compound & symmetry & system & measured & method & remark & result \\
\hline
Cu$_{10}$ZrSr & Pmmm, No. 47 & neutral $\mathrm{H_{i}}$, 24-atom supercell, referenced to the pure elements & - & vdW-DF-cx & doubtful: it includes the strain energy of another functional's geometry & defect formation energy -0.44 eV \\
AgRhP$_{2}$O$_{8}$ & C2/m, No. 12 & neutral $\mathrm{V_{P}}$, calculated in a cell of 36 atoms & - & HSE12s & - & net spin moment of the cell 1 μB; largest spin moment on one atom 0.893 μB \\
Sr4PbO5 & I4 & neutral Cu interstitial, 30-atom cell, from the pure elements & - & HSE & - & defect formation energy 4.00 eV \\
MgCd2SSe2 & Immm & (100) surface, 7.8 Å film & - & GGA-PBEsol & - & ionization energy 5.13 eV \\
L12 Pt$_{3}$Ti & Pm$\bar{3}$m, No. 221 & - & - & optB88-vdW & - & density of states within about 0.4 eV of the Fermi level 0.818 states/eV per atom \\
Cd$_{3}$Zn$_{3}$B$_{2}$P$_{2}$O$_{14}$ & P1, No. 1 & - & - & r²SCAN & - & volume 12.0 Å³/atom \\
PtCu6 & R-3m & (10-11) surface, 3.5 Å film & - & r²SCAN & - & work function 4.51 eV \\
ordered Hf$_{0.25}$Zr$_{0.75}$O$_{2}$ & I$\bar{4}$2m, No. 121 & $\mathrm{Ta_{Zr}}$ (site 2 of 2), site fraction 1/12 & - & r²SCAN & - & net spin moment of the cell 0.999 μB; largest spin moment on one atom 0.705 μB \\
InGeS$_{3}$ & C2/m, No. 12 & - & - & r2SCAN+D3(BJ) & - & lattice constant a 12.34 Å; lattice constant b 3.627 Å; lattice constant c 10.11 Å; density 4.163 g/cm³; mean distance to the nearest neighbour 2.313 Å; β of the conventional cell 90.76 ° \\
PtAu2 & P-3m1 & (11-20) surface, 7.1 Å film & - & GAM & - & theoretical band gap 0.00 eV \\
Ni$_{5}$Pt$_{2}$Fe$_{2}$Mn & C2/m, No. 12 & $\mathrm{Cr_{Fe}}$, site fraction 1/6 & - & HSE & - & density of states within about 0.4 eV of the Fermi level 0.311 states/eV per atom; spin polarisation near the Fermi level -20.22 %; net spin moment of the cell 45.67 μB; largest spin moment on one atom 3.892 μB \\
MnW$_{2}$B$_{2}$ & P4/mbm, No. 127 & neutral $\mathrm{B_{i}}$, calculated in a cell of 30 atoms & - & HSEsol & not the ground state & density of states within about 0.4 eV of the Fermi level 0.263 states/eV per atom; spin polarisation near the Fermi level 7.66 %; net spin moment of the cell 17.43 μB; largest spin moment on one atom 3.220 μB \\
HfMg$_{14}$Ca & P4/mmm, No. 123 & neutral $\mathrm{V_{Mg}}$ (site 4 of 5), 32-atom supercell, referenced to the pure elements & - & MACE-MPA-0 (machine-learned potential) & - & defect formation energy 1.25 eV \\
ordered Sr$_{0.75}$Ca$_{0.25}$S & Cmmm, No. 65 & - & - & PET-OMat-S (machine-learned potential) & - & bulk modulus 50 GPa \\
SnZrRa$_{2}$O$_{6}$ & Fm$\bar{3}$m, No. 225 & $\mathrm{K_{Ra}}$, site fraction 1/8 & - & DFT-LDA & doubtful: it includes the strain energy of another functional's geometry & substitution energy 4.20 eV \\
chalcopyrite cadmium germanium phosphide & I$\bar{4}$2d, No. 122 & $\mathrm{Ag_{Ge}}$, site fraction 1/8 & CdGeP2 (chalcopyrite, I-42d): band gap 1.72 eV (300 K, direct, undoped) & HSE & - & theoretical widest gap near the Fermi level 1.165 eV; theoretical gap between filled and empty levels 0.000 eV \\